orthorhombic Ca2Co2CuO5 (Amm2, no. 38), +1% biaxial strain in the (001) plane by PBEsol (remark: doubtful) -> density of states within about 0.2 eV of the Fermi level 0.714 states/eV per atom, spin polarisation near the Fermi level -57.66 %, energy relative to the unstrained cell 1.125 meV/atom, mean in-plane stress, positive in tension 1.398 GPa
Mo2CrRuN4 (P-3m1), P-3m1 order with 18% unlike pairs by r2SCAN -> volume 9.5 Å³/atom
tetragonal Sr2CoH5 (I4mm, no. 107) by PBEsol -> volume 12.4 Å³/atom
cubic nickelous oxide, +1.6% biaxial strain in the (001) plane, other dimensions held by PBEsol (remark: not the ground state; doubtful) -> lowest optical phonon at the zone centre (negative if imaginary) 267.9 cm⁻¹
MgMo5Se8 (F-43m) by PET-OMat-S (machine-learned potential) -> bulk modulus 101 GPa
vacancy-ordered double perovskite Rb2SeBr6 (Fm-3m) by HSE06 -> mean electron mass 0.41 m_e
Cs2ZrClBr5 (I4mm) by r2SCAN -> density 4.042 g/cm³, mean distance to the nearest neighbour 2.872 Å, lattice constant a 7.724 Å, lattice constant c 10.91 Å, mean distance from the Zr site to its 6 nearest neighbours 2.611 Å
Cd2FeHgTe4 (Pmm2) by HISS -> theoretical band gap 1.83 eV
tetragonal La4Al2O (I4/mmm, no. 139) by LDA -> energy of formation -0.98 eV/atom
cubic Cs2AuRhCl6 (Fm-3m, no. 225) by WC -> reflectance at 589 nm 46.74 %, refractive index at 589 nm 1.289, extinction coefficient at 589 nm 2.108, refractive index at 193 nm 1.987, extinction coefficient at 193 nm 0.391
hexagonal uranous-uranic oxide by MACE-MPA-0 (machine-learned potential) -> energy of formation -3.39 eV/atom; vs measured: U3O8 (Amm2): formation enthalpy -854.4 kcal/mol (298 K, combustion calorimetry)
p-chloranil (C6Cl4O2), +1.5% biaxial strain in the (001) plane, other dimensions held by rVV10 (remark: doubtful) -> hole mass (harmonic mean over directions) 2.425 m_e
Y2P (P4/nmm) by r2SCAN -> density 4.941 g/cm³, mean distance to the nearest neighbour 2.910 Å, lattice constant a 4.203 Å, lattice constant c 7.945 Å, mean distance from the P site to its 9 nearest neighbours 3.026 Å
Mg2Cd3Se4Te (Imm2), on the lattice of Mg2Zn3Se4Te by r2SCAN -> theoretical band gap 1.71 eV
rhombohedral Li4RhAg3 (R-3m, no. 166) by HSE06 -> elastic constant C33 106.5 GPa, elastic constant C44 15.52 GPa, Poisson's ratio (Hill average) 0.346, longitudinal speed of sound in a polycrystal 3.471 km/s, transverse speed of sound in a polycrystal 1.684 km/s, elastic Debye temperature 230.9 K
rhombohedral Zr3Fe8Zn (R3m, no. 160), spins ferromagnetic by PBEsol -> lattice constant a 4.821 Å, lattice constant c 23.65 Å, density 8.224 g/cm³, mean distance to the nearest neighbour 2.525 Å
tetragonal Hf4Ru5Ga (P4/mmm, no. 123) by PBEsol (remark: without LO-TO splitting) -> top optical phonon 235 cm-1
triclinic C2F6Hg2O6S2 (P-1, no. 2) by rMGGAC (remark: doubtful) -> hole mass (harmonic mean over directions) 4.756 m_e
FePt2Zn (P4/mmm), +2.4% biaxial strain in the (001) plane by SOGGA (remark: doubtful) -> magnetocrystalline anisotropy (positive for an easy axis) -0.199 meV/atom, magnetocrystalline anisotropy per volume (positive for an easy axis) -2.314 MJ/m³
triclinic FeSCl7 (P1, no. 1) by LDA (remark: doubtful) -> mean electron mass 4.09 m_e
YPt5 (Cm), on the lattice of PuPt5 by PBEsol -> theoretical band gap 0.00 eV
orthorhombic PuIn2 (Cmmm, no. 65), +2.25% biaxial strain in the (100) plane, other dimensions held by PBEsol (remark: not the ground state) -> density of states within about 0.4 eV of the Fermi level 2.588 states/eV per atom, largest spin moment on one atom 5.247 μB, energy relative to the unstrained cell 9.518 meV/atom, mean in-plane stress, positive in tension 2.654 GPa
FePt5Zn4 (P4/mmm) by rVV10 -> lowest optical phonon at the zone centre (negative if imaginary) 37.93 cm⁻¹
tetragonal Sc2Pd3Ag (P4mm, no. 99), +2% biaxial strain in the (001) plane, other dimensions held by r2SCAN -> mean distance to the nearest neighbour 2.822 Å, shortest distance from Pd to its first shell of neighbours 2.764 Å, longest distance from Pd to its first shell of neighbours 3.485 Å
Hf4Zn2Ga5 (P2/m) by SevenNet-l3i5 (machine-learned potential) (remark: without LO-TO splitting) -> top optical phonon 244 cm-1
tetragonal AuInGeS4 (I-4, no. 82) by HSE06 -> energy of formation -0.38 eV/atom
tetragonal Hf4MnRh3 (P4/mmm, no. 123), +0.8% uniaxial strain along [110] by PET-OMAD-S (machine-learned potential) -> energy relative to the unstrained cell 0.501 meV/atom, uniaxial stress, positive in tension 1.254 GPa
cubic V3Ag (Pm-3m, no. 221) by PBEsol+SOC -> theoretical band gap 0.00 eV
orthorhombic dibismuth triselenide, +1.5% uniaxial strain along [010] by PBEsol -> mean electron mass 0.20 m_e; vs measured: unstrained Bi2Se3 (R-3m): electron mass 0.155 m_e
B2Sc3N4P (I-4m2) by HSE06 -> theoretical smallest direct gap 1.273 eV
URh2Si2 (I4/mmm), +3.6% biaxial strain in the (110) plane by r2SCAN -> net moment 0.00 μB/atom
hexagonal Sc3GeN2 (P63/mmc, no. 194), at 6 GPa by SCAN+rVV10 -> density of states within about 0.4 eV of the Fermi level 0.187 states/eV per atom